{"formula": "gadolinium copper oxide GdCuO₂", "sg": "R3̄m, no. 166", "xc": "HSE06 hybrid DFT", "computed E_g [eV]": 3.91}
{"formula": "Mg₂GeS₄", "sg": "Pnma, no. 62", "xc": "HSE06 hybrid DFT", "computed E_g [eV]": 3.49}
{"formula": "strontium calcium cobalt nitride Sr₃CaCo₄N₄", "sg": "Pmmm, no. 47", "xc": "r2SCAN meta-GGA", "computed E_g [eV]": 0.11}
{"formula": "InAgSiTe₄", "sg": "I4̄, no. 82", "xc": "r2SCAN meta-GGA", "computed E_g [eV]": 1.48}
{"formula": "AlZnNOF₆", "sg": "Imma, no. 74", "xc": "HSE06 hybrid DFT", "computed E_g [eV]": 2.39}
{"formula": "barium thorium oxide BaThO₃", "sg": "Pnma, no. 62", "xc": "HSE06 hybrid DFT", "computed E_g [eV]": 5.55}
{"formula": "chromium osmium carbide Cr₂Os₇C", "sg": "P6̄m2, no. 187", "xc": "HSE06 hybrid DFT", "computed E_g [eV]": 0.00}
{"formula": "HfScBeLuO₆", "sg": "P2₁, no. 4", "xc": "HSE06 hybrid DFT", "computed E_g [eV]": 5.84}
{"formula": "ScTa3S6", "sg": "R32", "xc": "HSE06 hybrid DFT", "computed E_g [eV]": 0.52}
{"formula": "ScTe", "sg": "P4/nmm", "xc": "r2SCAN+rVV10", "computed E_g [eV]": 0.00}
{"formula": "Rb₅Na₂Er₃IO₃F₁₅", "sg": "P3m1, no. 156", "xc": "HSE06 hybrid DFT", "remark": "4f levels left out", "computed E_g [eV]": 6.44}
{"formula": "Hf₃YKCN₄", "sg": "R3̄m, no. 166", "xc": "HSE06 hybrid DFT", "computed E_g [eV]": 0.90}
{"formula": "potassium bismuth tantalum oxide K₈Bi₃Ta₅O₂₄", "sg": "R3̄m, no. 166", "xc": "HSE06 hybrid DFT", "computed E_g [eV]": 2.76}
{"formula": "cadmium tin iridium oxide CdSnIrO₆", "sg": "P312, no. 149", "xc": "HSE06 hybrid DFT", "computed E_g [eV]": 1.59}
{"formula": "GeSiS₄", "sg": "I4̄, no. 82", "xc": "DD-r2SCANH with spin-orbit coupling", "computed E_g [eV]": 4.11}
{"formula": "rock-salt PbSe", "sg": "Fm-3m", "xc": "HSE06 hybrid DFT", "computed E_g [eV]": 0.79, "expt.": "band gap = 0.27 eV (halite)"}